Computed values

aqueous [TeO(C2H4NO2)(OH)4]⁻, octahedral, singlet, ligand bound by 1 amine N; ligand, in any protonation state: glycinate
functional: B3LYP-D4/C-PCM with no outer waters
O–H bond length for the most positively charged H: 0.974 Å
ZPE: 334.3 kJ/mol
coordination number of the Te center: 6

Mo in Im-3m, (833) surface, unreconstructed, vicinal to (211)
functional: PBEsol
remark: not checked against measurements
work function Φ: 4.0 eV
expt.: Mo (bcc, Im-3m): work function 4.6 eV

step in which adsorbed Sc(C2H5)I2 and adsorbed H react to give adsorbed ScI2 and adsorbed C2H6 on Al/Sc-terminated Al3Sc(111)
functional: harmonic transition-state theory on r2SCAN+rVV10//rev-vdW-DF2
remark: the same calculation in rev-vdW-DF2 missed its lab check on barriers; the saddle is only one stage's, and another may be higher; DFT didn't follow the whole path
log10 of the forward rate constant in site⁻¹ s⁻¹ at 200 °C and unit coverages: 4.9
log10 of the forward rate constant in site⁻¹ s⁻¹ at 300 °C and unit coverages: 6.4
log10 of the forward rate constant in site⁻¹ s⁻¹ at 400 °C and unit coverages: 7.5
common logarithm of the rate constant of the back reaction in s⁻¹ per site, at 300 °C and unit coverages: 7.5

reaction Se(SiH3)Cl(g) + e⁻ → SeCl⁻(g) + SiH3(g)
functional: CCSD(T)//ωB97X-D3(BJ)
remark: not checked against measurements
thermodynamic threshold (T = 0 K): 0.54 eV

4H-silicon carbide, P_{C}-Cl_{C}, 4H polytype, charge -1, C1 symmetry, local vibrational mode: the highest of 2, in a phonon gap
functional: r2SCAN
remark: its lab check passed, but had no case like this
harmonic vibrational wavenumber: 664 cm-1
harmonic frequency with one ²⁸Si atom 2.09 Å from the defect's P replaced by ³⁰Si: 660 cm-1

S substituting for Ti at the coincidence interface of C54 TiSi2(001) with Ti-terminated TiN(111), substituting on the most open Ti site, one solute atom per 1.38 nm², matched at 7:19 surface cells, rotated by 4.2°, TiN strained by -3.1% and -3.6%, with a the shortest axis and c the longest
functional: r2SCAN
remark: not checked against measurements; an idealized interface, with no sites tried inside the TiN; may not be fully relaxed; the host has moments that may be an artifact; the interface was relaxed in a higher electronic state
segregation energy relative to a substitutional site in bulk TiSi2 (negative = favorable segregation): -3.37 eV

gas-phase dissociative attachment (e + SiF3(SH) → SH⁻ + SiF3)
functional: ωB97M-V//ωB97X-D3(BJ)
remark: not checked against measurements
thermodynamic threshold (T = 0 K): 1.93 eV

am-InGaZnO4, O atom (neighbours Zn at 1.97 Å (which has 4 O), Zn at 1.98 Å (4 O), In at 2.09 Å (5 O), Zn at 2.27 Å (4 O); 2.37 Å from the defect) at an O vacancy (charge 0; the missing O was bonded to 1 In and 3 Zn; nearest metals Zn at 1.7 Å, Zn at 1.9 Å, In at 2.0 Å, Zn at 2.5 Å and Ga at 3.5 Å)
functional: r2SCAN with a full core hole
remark: such values missed their lab check; a learned potential made the glass; it may ionize in a larger cell
O K-edge XAS onset shift vs. the same atom in the defect-free structure: 0.01 eV
shift of the intensity-weighted mean energy of the O K-edge absorption vs. the same atom with the defect absent: -0.52 eV

ScAl7N8 in Cm, No. 8, As_{N}, an ordered alloy, on the 2a site with 4 Al neighbours at a mean 1.94 Å
functional: HSE06
remark: a further charge may be stable; the carriers may be the host's own; a charge may not be stable
highest stable charge state: 6 e

gaseous Sn(NH2), name: amidotin
functional: ωB97M-V//ωB97X-D3(BJ)
proportion of Sn 5p character in the extra electron's orbital in the optimised anion structure: 91 %
proportion of N 2p character in the extra electron's orbital in the optimised anion structure: 6 %
excess-electron orbital RMS radius (optimised anion): 2.3 Å

the aqueous cleavage of the Ge-Sn bond of GeH3-SnH3 (a cluster model of GeSn) by HF2⁻, 3 further explicit waters, etchant at 1 mol/L, direct path with no adduct
functional: PBE0-D3(BJ)/SMD//B3LYP-D4
remark: this method missed its lab check
Gibbs free energy of the reactant complex relative to the separated reactants at 25 °C: 28.7 kJ/mol
Gibbs energy of the first intermediate relative to the separated reactants (with the bond broken and a new group on the center, 25 °C): 107.6 kJ/mol
Gibbs free energy of the second intermediate (bond cleaved, new group on the central atom) relative to the separated reactants at 25 °C: 117.8 kJ/mol
free energy of the H-transfer transition state TS3 relative to the isolated reactants at 25 °C: 131.3 kJ/mol
free energy of the product complex with respect to the isolated reactants at 25 °C: 60.8 kJ/mol

reaction RuCp2* → Ru(cyclo[CCHCHCHCH])(Cp)* + H* on Ru(0001)
functional: harmonic transition-state theory on RPBE//rev-vdW-DF2
remark: the reactant is unbound in this method, so this means little
log10 kf(200 °C) in s⁻¹: 11.5
log10 kf(300 °C) in s⁻¹: 11.7
log10 kf(400 °C) in s⁻¹: 11.9